DFT results

Compound; System; Method; Remark; Result
H-terminated Si₀.₅Ge₀.₅(100)-(2×1) surface with one H per dimer atom; "etch step H(g) → H (on its neighbour Ge), with the surface's Ge-Ge parted (the first reaction of H• near the Si-Ge back bond of (*Ge)(*Si)SiH2; once the site has reacted with 1 H2), at a site where one Ge atom starts bonded to Si at 2.39, Ge at 2.43, Ge at 2.44, Ge at 2.45 Å, 1.22 nm² cell"; r2SCAN+rVV10; one random arrangement of the alloy; difference in zero-point vibrational energy between the product and the separated reactants 0.18 eV
glassy Al₂SiO₅; reaction Si-O + NH3 → Si-NH2 + H-O of one molecule with one Si-O bond, for one 1.61 Å bond taken as typical, with O (linking 1 Si and 1 Al at 150°) displaced from the attacked Si (4-fold coordinated by O); r2SCAN+rVV10; "a learned potential made the glass; other bonds change too; the attacked bond doesn't fully break"; ZPE correction to ΔE_rxn (relative to the separated gas molecule and glass) 0.15 eV